Simulation summary

- orthorhombic Cr2B, +1.2% biaxial strain in the (001) plane: SOGGA density of states within about 0.4 eV of the Fermi energy 0.833 states/eV per atom
- Cr2 N4 Ti1 V1 (space group Pm): OFR2 (remark: doubtful) density of states within about 0.4 eV of the Fermi energy 0.393 states/eV per atom, degree of spin polarisation around E_F -32.86 %, largest atomic spin magnetic moment 2.518 μB
- Pt3 Sn1 Te8 (space group P2/m), -4.5% biaxial strain in the (010) plane: DFT (PBEsol) (remark: doubtful: it relaxed to a cell whose proportions differ from the given one's by over 8%) density of states within about 0.4 eV of the Fermi energy 0.374 states/eV per atom, E_strained − E_unstrained 43.28 meV/atom, average of the two in-plane principal stresses (tension taken as positive) -6.702 GPa
- MnTiVSe4 (space group Cm), spins 90° spiral: DFT (PBEsol) density of states within about 0.4 eV of the Fermi energy 0.693 states/eV per atom, largest atomic spin magnetic moment 3.463 μB, energy relative to the ferromagnetically initialized state -11.10 meV per Mn atom
- Ag2 Ge3 Hg1 Yb3 (space group Cm): HSE06 hybrid DFT density of states within about 0.4 eV of the Fermi energy 0.560 states/eV per atom
- Al5 In1 P3 Sb3 (space group P3m1), -1.6% biaxial strain in the (0001) plane: DFT (PBEsol) density of states within about 0.4 eV of the Fermi energy 0.110 states/eV per atom, E_strained − E_unstrained 5.137 meV/atom, average of the two in-plane principal stresses (tension taken as positive) -2.058 GPa
- Hf1 S2 Se1 Te3 Zr2 (space group P1), Cm order with 44% unlike pairs: HSE06+D3(BJ) density of states within about 0.4 eV of the Fermi energy 0.125 states/eV per atom
- B1 C2 Sc2 W2 (space group P1): r2SCAN+SOC density of states within about 0.4 eV of the Fermi energy 0.398 states/eV per atom